DFT results

At the WC level, Ni substituting for Li in LiBiCl6 (R-3) (1 in 4) shows a total spin magnetic moment of the cell of 1.072 μ_B and a maximum local spin moment of 0.833 μ_B.